Calculated properties

Compound & Symmetry & Theory & Result & expt. \\
\hline
rhombohedral Th2Fe7 & R-3m & r2SCAN meta-GGA & magnetisation μ0M 1.26 T; spin polarization at EF -43 % & Th2Fe7 (Ce2Ni7 type, P63/mmc): saturation moment per atom 1.07 μB (0 K) \\
Li4HP5O15 & P-1 & r2SCAN meta-GGA & rigidity modulus 34.5 GPa; tensile modulus 85.0 GPa; Poisson coefficient 0.23; density 2.71 g/cc; bulk modulus (K) 45.0 GPa; elastic anisotropy (universal index) 2.5 & - \\